DFT results

- Cu on Zr's site in free-standing monolayer 1T-ZrS2: hybrid DFT (HSE06) (remark: such values missed their lab check) transition level above valence band (+1/0) 0.96 eV, transition level below conduction band (+1/0) 1.09 eV, transition level relative to the vacuum level (+1/0) -6.15 eV, transition level above valence band (0/-1) 1.12 eV, transition level below conduction band (0/-1) 0.93 eV, transition level relative to the vacuum level (0/-1) -5.99 eV
- 4H-silicon carbide in P6_3mc, F at the C position, h configuration on the C sublattice, M(q = 0) = 1 μ_B, M(q = -1) = 0 μ_B, with the q = 0 state metastable: DD-r²SCAN transition level above valence band (0/-1) 3.11 eV, transition level below conduction band (0/-1) 0.39 eV
- added Cu atom in a-Ge2As3Se5, lowest-energy site per supercell, averaged over supercells: HSE06 on r²SCAN geometries (remark: not checked against measurements; a learned potential made the glass; the guest binds to a flaw of the glass in some cells) transition level above valence band (+1/-1) 1.12 eV
- α-aluminium oxide in R-3c, Ir at an interstitial site, total magnetic moment 0 μB for q = +3 and 1 μB for q = +2, metastable configuration at q = +3: DD-r²SCAN (remark: the same atoms are lower as another defect) transition level above valence band (+3/+2) 5.12 eV, transition level below conduction band (+3/+2) 5.02 eV
- m-zirconium oxide, Li at the Zr position, net magnetization 1 μB (q = 0), 0 μB (q = -1): HISS (remark: this method missed its lab check) transition level above valence band (0/-1) 2.09 eV, transition level below conduction band (0/-1) 4.04 eV
- low quartz (silicon dioxide), Ag at the Si position, lowest-energy configuration for each charge state: hybrid DFT (HSE06) (remark: not checked against measurements) transition level above valence band (-1/-2) 4.58 eV
- monoclinic As2Se3 in P21/c, interstitial O: DD-RSH-CAM (remark: a lower state may be missing; this method missed its lab check) transition level above valence band (0/-2) 1.62 eV, transition level below conduction band (0/-2) 0.57 eV
- a-In-Zn-O (In:Zn = 2:1) containing an O_i defect, at a site where it rests at charge 0 as a peroxide ion, with O bonded to In at 2.18 Å, In at 2.28 Å, In at 2.38 Å, In at 2.59 Å, and O bonded to In at 2.23 Å, In at 2.33 Å, In at 2.49 Å: HSE06 (relaxed in HSE06) (remark: a learned potential made the glass; not checked against measurements, and a related check on crystals missed; one site in one model) transition level above valence band (0/-2) 1.30 eV
- 2H-molybdenum diselenide, O at an interstitial site: r²SCAN+rVV10 with HSE06 band edges (remark: a lower state may be missing; a charge may not be stable) transition level above valence band (0/-1) 1.32 eV, transition level below conduction band (0/-1) 0.07 eV
- N_O defect in a-In-Ga-O (In/Ga = 1/2), oxygen site, original nearest neighbors: Ga 1.83 Å, In 2.06 Å, In 2.15 Å: hybrid DFT (HSE06) (remark: a learned potential made the glass; not checked against measurements, and a related check on crystals missed; one site in one model) transition level above valence band (+1/-1) 1.95 eV
- disilicon dinitride oxide in Cmc2_1, Re at the Si position: G0W0 from r²SCAN + r²SCAN relaxation energies (remark: spin-orbit coupling matters here, and is left out; less sure for a partly filled d or f shell; an unsure finite-size correction; the host's gap may be too narrow; not converged with the cell's size; not checked against measurements) transition level above valence band (-2/-3) 6.19 eV
- ordered In0.125Al0.875N in Cm, W at the In position, alloy with ordered site occupancies: r²SCAN with HSE06 band edges (remark: spin-orbit coupling matters here, and is left out; less sure for a partly filled d or f shell; the host's gap may be too narrow) transition level above valence band (+2/+1) 2.36 eV, transition level below conduction band (+2/+1) 2.17 eV, transition level above valence band (+1/0) 3.85 eV, transition level below conduction band (+1/0) 0.68 eV
- diamond cubic silicon in Fd-3m, N on a lattice site, net magnetization 0 μB (q = +1), 1 μB (q = 0): hybrid DFT (HSE06) transition level above valence band (+1/0) 0.47 eV, transition level below conduction band (+1/0) 0.67 eV; vs experiment: Si (Fd-3m): defect level below the conduction band = 0.045 eV (for N, donor, electrical), defect level below the conduction band = 45 meV (for N, donor, 1s(A1) ground state)
- added Sb atom in a-SiO2, lowest-energy site per supercell, averaged over supercells: r²SCAN+rVV10 on r²SCAN geometries (remark: not checked against measurements; a learned potential made the glass) transition level above valence band (+3/+2) 0.54 eV, transition level above valence band (+2/+1) 1.43 eV, transition level above valence band (+1/0) 2.71 eV, transition level above valence band (0/-1) 5.05 eV
- monoclinic hafnium dioxide, Te at the O position, 3-fold Hf-coordinated O site, mean distance 2.08 Å, total magnetic moment 1 μB for q = +1 and 0 μB for q = 0: DFT (r2SCAN) (remark: it has rearranged away from the named sites; one charge is never the lowest (negative U); this method missed its lab check) transition level above valence band (+1/0) 2.00 eV, transition level below conduction band (+1/0) 2.58 eV
- IGZO in P2/m, native O interstitial, cation-ordered structure, total magnetic moment 0 μB for q = +2 and 1 μB for q = +1: hybrid DFT (HSE06) transition level above valence band (+2/+1) 0.45 eV, transition level below conduction band (+2/+1) 2.57 eV